First-principles data

Compound  Symmetry  Theory  Result
SrLaLiSSe₂  Cmcm  PBEsol  mean atomic volume 25.0 Å3/atom
HgSc₂Se₂Te₂  C2  r2SCAN+D3(BJ)  calculated band-gap energy 1.25 eV
CsLaO2  R3m  LDA  effective mass of electrons 0.56 m₀
Ge₂BO₃Br  P321  PBEsol  mean atomic volume 16.4 Å3/atom
WMoGeSi3  Amm2  HSE06  calculated band-gap energy 0.00 eV
TiNi₅Al₄  P4/mmm  r2SCAN  ΔH_f -0.62 eV per atom
ZrVGa  P4/nmm  OFR2  electronic density of states near the Fermi level (within about 0.2 eV) 0.894 states/eV per atom
ScCoAl₅  P4/mmm  PBEsol  B_0 106 GPa